Simulation summary

Experiment gives Pt on ZnSe a Schottky barrier for electrons of 1.4 eV (300 K, n-type, highest reported value). With r2SCAN with HSE06 band edges, we obtain for a Pt/ZnSe(001) stack (remark: this method failed a lab check: a barrier's change between two contacts on one III–V crystal; this method failed a lab check: a barrier's change between two nitrides or other such compounds on Si or Ge) an n-SBH of 1.17 eV and a p-SBH of 1.12 eV.
With r2SCAN+rVV10, we obtain for the Ti2AlC(0001) [P63/mmc]/ZnO(10-10) [P63mc] interface (remark: this method failed a lab check: work of separation) a work of interfacial separation of 3.59 J/m2.